| Crystal | Case | Functional | Remark | Initial-state Hf 4f XPS shift produced by the defect at a single atomic site 1.8 Å from its center [eV] | Initial-state Al 2p XPS shift produced by the defect at a single atomic site 1.8 Å from its center [eV] | Initial-state O 1s XPS shift produced by the defect at a single atomic site 2.2 Å from its center [eV] | Initial-state Hf 4f XPS shift produced by the defect at a single atomic site 2.4 Å from its center [eV] | Initial-state O 1s XPS shift produced by the defect at a single atomic site 2.4 Å from its center [eV] | Initial-state O 1s XPS shift produced by the defect at a single atomic site 2.5 Å from its center [eV] |
|---|---|---|---|---|---|---|---|---|---|
| amorphous HfO2 film on amorphous Al2O3 | O vacancy (charge 0; 0.5 Å into the amorphous HfO2 from the interface; nearest its centre are Hf at 1.8 Å, Al at 1.8 Å and O at 2.2 Å) in a stack | PBEsol on HSE06 geometries | atoms' shifts narrowly missed their lab check; one small model of the interface | -0.61 | -0.52 | 0.40 | 0.01 | 0.05 | 0.17 |